{"compound": "a-InGaZnO4 at a low density of 5.53 g/cm³", "system": "12 O atoms (those within 4 Å of the defect) at an O vacancy holding one H (charge +1; as H on metal; the missing O was bonded to 2 In, 1 Ga and 1 Zn; nearest metals Ga at 1.8 Å, In at 2.2 Å, In at 2.6 Å, Zn at 3.6 Å and Zn at 3.7 Å)", "method": "DFT (r2SCAN)", "remark": "not checked against measurements; a learned potential made the glass; includes a lasting rearrangement of the glass; without the cell's charged background, about 0.2 eV higher per unit of positive charge", "mean initial-state chemical shift in O 1s binding energy with respect to the same sites in the defect-free host [eV]": -0.03}